interstitial O2 molecule in InGaZnO4 (amorphous, 3 K/ps cooling), at a void-edge site hosting molecular O2 (S = 1) at q = 0, neither O coordinated to a metal by r2SCAN (remark: a learned potential made the glass; not checked against measurements, and a related check on crystals missed; one site in one model) → correlation energy U 0.17 eV
Si vacancy near the SiO2-covered polar faces of 4H-SiC, 0.7 Å into the 4H-SiC from interface 1, the Si face, (0001), of 4H-SiC against SiO2, at a site bonded to 3 C + 1 O by TASK (remark: one site in one model; the defect moves or rebonds away from this site; includes a wider rearrangement of the stack; the same calculation in HSE06 missed its lab check) → defect effective U parameter centered on charge state +1 1.45 eV